SnHgPb$_2$S$_4$ [No. 166]
functional: PET-OMAD-S (machine-learned potential)
atomic volume: 23.7 Å³/atom

BeCd$_3$S$_2$Te$_2$ [No. 6], -0.75% equibiaxial strain in (001)
functional: DFT-PBEsol
atomic volume: 26.0 Å³/atom

C$_2$H$_{12}$F$_6$N$_6$Ti [No. 12], +2.4% equibiaxial strain in (001)
functional: HSE06+D3
atomic volume: 9.8 Å³/atom

GaSb (gallium antimonide) [No. 205], -0.8% equibiaxial strain in (111)
functional: DFT-PBEsol
atomic volume: 25.7 Å³/atom

Ga$_3$In$_2$P$_4$Sb [No. 8], [010] axis strained uniaxially by +2.4%
functional: DFT-r2SCAN
atomic volume: 24.2 Å³/atom

InCd$_2$AuSe$_4$ [No. 121]
functional: DFT-PBEsol
atomic volume: 27.7 Å³/atom

GaInB$_5$Sb$_7$ [No. 160]
functional: DFT-PBEsol
atomic volume: 21.4 Å³/atom

YTiNi [Pnma]
functional: DFT-PBEsol
atomic volume: 18.4 Å³/atom